First-principles data

1. Ga₄Pr₃LaO₁₂ [Pm, monoclinic]: DD-r²SCANH (remark: 4f levels left out) calculated E_g 6.5 eV
2. Bi₃SbTe₆ [P2₁/m, monoclinic]: DFT-HSE06 calculated E_g 0.9 eV
3. Ca3In2O6 [Pbam]: DFT-HSE06 calculated E_g 3.3 eV
4. CsHS₃ [P2₁, monoclinic]: r²SCAN+rVV10 calculated E_g 2.0 eV
5. Ti₂HfC [C2/m, monoclinic]: DFT-r2SCAN calculated E_g 0.0 eV
6. LaZn3As3 [Pnma]: DFT-HSE06 calculated E_g 0.4 eV
7. Cs2LiNbS4 [Fddd]: DFT-HSE06 calculated E_g 3.3 eV
8. In₃Ba₁₂O₄ [Im-3, cubic]: r²SCAN+rVV10 calculated E_g 0.0 eV